First-principles data

rhombohedral Ga$_{2}$S$_{3}$ (11-20) surface (space group R-3, rhombohedral), film thickness 9.3 Å by r2SCAN (remark: doubtful: the cells may differ in a second way, such as a distortion that only some of them made, so their differences needn't come from the stated change) => E$_{vac}$ − E$_{VBM}$ 6.57 eV
PtTaS$_{3}$Se, 2D sheet by PBE (remark: doubtful) => work function Φ 4.94 eV
rhombohedral Al$_{2}$GaInO$_{6}$ (space group R3, rhombohedral), gallium-site silicon, 1/4 substitution by PBE => unit-cell parameter a 5.061 angstrom, lattice constant c 13.60 angstrom, mean dopant-site bond length (CN = 6) 1.834 angstrom, ΔV/V (per-atom volumes) -0.192 %
VGe2Sb (space group R3m) by r2SCAN => E$_{form}$ 0.25 eV atom⁻¹
trigonal In$_6$GaAlN$_8$ (space group P3m1) by PBEsol => unit-cell parameter a 6.866 angstrom, lattice constant c 5.568 angstrom
VS2 (space group R-3m), sheet, 1 layer by PBE+D3(BJ) => work function Φ 5.43 eV
SnSiO4 (space group C2221), Cl substituting for O (site 2 of 2), 12.5% Cl by PBE0@PBE (remark: doubtful) => calculated largest gap near E$_{F}$ 2.098 eV
Fe2CoPd (space group P4/mmm) by PBE => incompressibility 174 GPa
trigonal Zr$_{2}$HfN$_{3}$ (space group P-3m1, trigonal), neutral zirconium on the hafnium site, 24-atom supercell by AM05 => density of states within about 0.4 eV of the Fermi energy 0.296 states/eV per atom
rhombohedral BiSbI$_{6}$ (space group R3, rhombohedral) by PBEsol+D3 => CBM effective mass 0.49 mₑ
LuSc2N3 (space group P-3m1) by PBE (remark: doubtful: it includes the strain energy of another functional's geometry) => E$_{form}$ -1.93 eV atom⁻¹
Ru3IrO8 (space group C2/m), neutral Ru vacancy (site 2 of 2), 24-atom cell, from the pure elements by SevenNet-0 (machine-learned potential) => energy of formation 3.33 eV
RuCoAl2 (space group Fm-3m), Zn substituting for Ru, 1 in 8 by r2SCAN => density of states within about 0.4 eV of the Fermi energy 0.309 states/eV per atom
monoclinic Sn$_{2}$GeSi$_{3}$N$_{8}$ (space group Pm, monoclinic) by PBE => volume 12.8 Å³/atom
rhombohedral NiCo$_{3}$GeSi$_{3}$ (space group R3, rhombohedral), germanium-site gallium, 1/4 substitution by vdW-DF-cx => density of states within about 0.4 eV of the Fermi energy 0.326 states/eV per atom
AlInGa4P4As2 (space group Cm) by HSE06@PBE => calculated E$_{gap}$ 1.99 eV
MgAl4 (space group P-1), Pb substituting for Mg, 1 in 7 by PET-OMat-S (machine-learned potential) => substitution energy E$_{sub}$ 0.93 eV
rhombohedral AlGaO$_{3}$ (space group R3m, rhombohedral), 2D sheet, thickness 1 layer by SevenNet-0+D3(BJ) (machine-learned potential) => energy of cleavage 0.80 J/m²
orthorhombic BiZn (010) surface (space group Pbca, orthorhombic), film thickness 7.9 Å by r2SCAN+D3(BJ) (remark: doubtful: it includes the strain energy of another functional's geometry) => specific surface energy 0.33 J/m²
orthorhombic Ti$_{3}$HfS$_{4}$O$_{4}$ (space group Cmmm, orthorhombic) by WC (remark: doubtful: the cell and its end members may not have kept one structure) => mixing energy relative to HfTi$_{3}$O$_{8}$ and HfTi$_{3}$S$_{8}$ in the Cmmm structure 124.4 meV atom⁻¹
Zn6S5Se (space group Cm), neutral H interstitial, 24-atom cell by PBE => largest atomic shift in the host crystal 0.488 angstrom
rhombohedral Hg$_{4}$CdTe$_{5}$ (space group R3m, rhombohedral) by PET-MAD-S 1.6+D3(BJ) (machine-learned potential) => incompressibility 41 GPa
monoclinic ZrS$_{2}$ (001) surface (space group P2$_{1}$/c, monoclinic), film thickness 12.4 Å by PBEsol => specific surface energy 0.92 J/m²
trigonal ZrHf$_{2}$C$_{3}$ (10-10) surface (space group P-3m1, trigonal), film thickness 8.6 Å by PBE => density of states within about 0.2 eV of the Fermi energy 0.642 states/eV per atom